Compound & Symmetry & System & Theory & Remark & Computed band gap [eV] & experiment \\
\hline
CdCl2-type nickelous chloride & R$\bar{3}$m & (0001) biaxial strain, ε = -3% & B3LYP & - & 3.74 & unstrained NiCl2 (R-3m): band gap = 4.7 eV \\
HfZr$_3$W$_2$N$_6$ & P$\bar{3}$m1 & - & r²SCAN & - & 0.00 & - \\
GaS (gallium monosulfide) & - & nanosheet, in-plane uniaxial ε = +0.75%, ⊥ shortest lattice translation & WC & - & 2.42 & - \\
W$_3$Ag & P2/m & at a pressure of 7.5 GPa & r²SCAN & - & 0.00 & - \\
wurtzite cadmium monosulfide & P6$_3$mc & - & GW (G0W0 from PBE) & - & 1.89 & band gap = 2.45 eV (wurtzite) \\
NaLiTaNbO$_6$ & R3 & - & PBEsol & - & 3.16 & - \\
ZrO$_2$ (zirconium(IV) oxide) & P4$_2$/nmc & - & PBE & - & 4.04 & band gap = 5.8 eV (tetragonal) \\
rock-salt muriate of potash & - & - & PBE+D3 & - & 5.01 & band gap = 8.4 eV (direct) \\
GaAl$_2$As$_2$Sb & P3m1 & - & PBE & - & 0.00 & - \\
SnTe$_2$ (tin ditelluride) & I$\bar{4}$2d & - & LDA & - & 0.00 & - \\
MgGeO2 & P3m1 & - & vdW-DF-C09 & - & 0.77 & - \\
ordered Ga$_{0.75}$Al$_{0.25}$N & Pm & at a pressure of 20 GPa & PBEsol+D3 & - & 3.10 & Ga0.75Al0.25N (alloy, amorphous): optical gap = 4.1 eV (film, from transmission cutoff near 300 nm, UV-visible transmission) \\
KInH$_2$O$_2$ & Pm & - & HSE06 & - & 0.67 & - \\
rock-salt LiCl & Fm-3m & -1% biaxial strain in the (001) plane & GW (G0W0 from PBE) & - & 9.14 & unstrained LiCl (NaCl structure, Fm-3m): band gap = 9.3 eV \\
ordered CdSe$_{0.5}$Te$_{0.5}$ & Cm & (001) biaxial strain, ε = -2% & HSE06@PBE & - & 1.07 & - \\
4H-carborundum & P6$_3$mc & - & WC & - & 2.15 & band gap = 3.23 eV (4H, indirect) \\
ordered NbS$_{1.5}$Se$_{0.5}$ & P$\bar{6}$m2 & P$\bar{6}$m2 configuration, 15% heteroatomic pairs & PBE & - & 0.00 & - \\
LiCu6Cd & P4/mmm & - & PBEsol & - & 0.00 & - \\
PdSb (palladium monoantimonide) & F$\bar{4}$3m & - & r²SCAN & - & 0.00 & PdSb (B8_1, P63/mmc): band gap = 0 eV (a metal, no gap) \\
CdPbSn & Fmmm & - & r²SCAN & - & 0.00 & - \\
GeSe (germanium(II) selenide) & Cmcm & - & rev-vdW-DF2 & doubtful & 0.36 & GeSe (orthorhombic, Pnma): band gap = 1.16 eV \\
Mo2RuCuAl8 & Pmm2 & +2% biaxial strain in the (001) plane & PBE & - & 0.00 & - \\
IrTiSi$_4$ & R$\bar{3}$m & at a pressure of 2 GPa & PBEsol & - & 0.00 & - \\
LiBiTeO6 & Imma & +1.5% biaxial strain in the (001) plane & HSE06 & - & 1.43 & - \\
GeSb$_2$Se$_4$ & R$\bar{3}$m & strained +3.38% in shear between [11$\bar{2}$0] and [0001] & r2SCAN+rVV10 & - & 0.00 & - \\
Os (osmium) & P6$_3$/mmc & under uniaxial strain of +1% in the [11$\bar{2}$0] direction & LDA & - & 0.00 & unstrained Os (P63/mmc): band gap = 0 eV (a metal, no gap) \\
TiCo & Pm$\bar{3}$m & at a pressure of 12 GPa & PBEsol & - & 0.00 & TiCo (Pm-3m) at ambient pressure: band gap = 0 eV (a metal, no gap) \\
BaCaSn$_2$O$_6$ & P4/mmm & - & HSE06@PBE & - & 3.00 & - \\
GdCo$_2$ & F$\bar{4}$3m & - & LDA & - & 0.00 & - \\
Li$_6$LaYBi$_4$ & P2/m & - & SCAN & - & 0.00 & - \\
ordered ZnSe$_{0.75}$Te$_{0.25}$ & P3m1 & - & LDA & - & 0.45 & - \\
ordered AlAs$_{0.5}$Sb$_{0.5}$ & C222 & under uniaxial strain of -3% in the [100] direction & PBE & - & 1.15 & - \\